DFT results

Within MACE-MPA-0 (machine-learned potential), KCu$_3$O$_2$ (space group P$\bar{3}$m1) is found to have a minimum optical phonon frequency ω$_{min}$ at the Γ point (imaginary modes negative) of 27.04 cm^-1.
Within r²SCAN, CsKRb2Li4Te4 (space group I4mm) is found to have a minimum optical phonon frequency ω$_{min}$ at the Γ point (imaginary modes negative) of 52.97 cm^-1, a direction-averaged optical dielectric constant of 4.145, a n$_{avg}$ (long-wavelength limit, mean over directions) of 2.036 and a birefringence n$_∥$ − n$_⊥$ relative to the optic axis of -0.071.
BiGaSeO$_6$ (space group P312) was studied in r²SCAN, where its minimum optical phonon frequency ω$_{min}$ at the Γ point (imaginary modes negative) equals 95.62 cm^-1, its direction-averaged optical dielectric constant equals 5.002, its n$_{avg}$ (long-wavelength limit, mean over directions) equals 2.236 and its birefringence n$_∥$ − n$_⊥$ relative to the optic axis equals 0.042.
Rh2ZnSi2 (space group P4/mbm) was studied in SevenNet-0 (machine-learned potential), where its minimum optical phonon frequency ω$_{min}$ at the Γ point (imaginary modes negative) equals 13.65 cm^-1.
Within HSE, CaCu$_3$Ge (space group P4mm) is found to have a minimum optical phonon frequency ω$_{min}$ at the Γ point (imaginary modes negative) of 43.00 cm^-1.
BaSrMgAs2 (space group Cmc21) was studied in r2SCAN+D3(BJ)-ATM, where its minimum optical phonon frequency ω$_{min}$ at the Γ point (imaginary modes negative) equals 64.27 cm^-1, its direction-averaged optical dielectric constant equals 7.753 and its n$_{avg}$ (long-wavelength limit, mean over directions) equals 2.784.
CdI2-type VI2 (space group P-3m1) (+1.5% uniaxial strain along [1-100]) was studied in DFT-LDA, where its minimum optical phonon frequency ω$_{min}$ at the Γ point (imaginary modes negative) equals 96.37 cm^-1.
MgInAlSe$_4$ (space group I$\bar{4}$) (ε$_{biax}$ = +0.5% in the (110) plane) was studied in GGA-PBEsol, where its minimum optical phonon frequency ω$_{min}$ at the Γ point (imaginary modes negative) equals 66.93 cm^-1, its direction-averaged optical dielectric constant equals 6.213 and its n$_{avg}$ (long-wavelength limit, mean over directions) equals 2.493.
CoAlGe (space group P4/nmm) (ε$_{biax}$ = +1% in the (110) plane) was studied in r²SCAN, where its minimum optical phonon frequency ω$_{min}$ at the Γ point (imaginary modes negative) equals 143.8 cm^-1.
WNb$_5$C$_6$ (space group P$\bar{6}$m2) was studied in SevenNet-l3i5 (machine-learned potential), where its minimum optical phonon frequency ω$_{min}$ at the Γ point (imaginary modes negative) equals 62.81 cm^-1.
Within GGA-PBEsol, Ag$_2$Au$_3$Zn (space group P4/mmm) (with the lattice vectors of Ag$_2$Pd$_3$Zn) is found to have a minimum optical phonon frequency ω$_{min}$ at the Γ point (imaginary modes negative) of 67.30 cm^-1.
Zn2AlPN4 (space group I-4) was studied in GGA-PBEsol, where its minimum optical phonon frequency ω$_{min}$ at the Γ point (imaginary modes negative) equals 175.1 cm^-1, its direction-averaged optical dielectric constant equals 5.225, its n$_{avg}$ (long-wavelength limit, mean over directions) equals 2.286 and its birefringence n$_∥$ − n$_⊥$ relative to the optic axis equals -0.039.
Within PET-OMAD-S+D3(BJ) (machine-learned potential), Li2TlGaSe4 (space group I-4) is found to have a minimum optical phonon frequency ω$_{min}$ at the Γ point (imaginary modes negative) of 48.85 cm^-1.
AsSBr (space group P21/m) was studied in PBEsol+D3, where its minimum optical phonon frequency ω$_{min}$ at the Γ point (imaginary modes negative) equals 81.68 cm^-1.
Within DFT-LDA, VWRhAu (space group Pmmm) is found to have a minimum optical phonon frequency ω$_{min}$ at the Γ point (imaginary modes negative) of 88.51 cm^-1.
Mg$_2$SbN (space group R$\bar{3}$m) was studied in HSE, where its minimum optical phonon frequency ω$_{min}$ at the Γ point (imaginary modes negative) equals 51.83 cm^-1.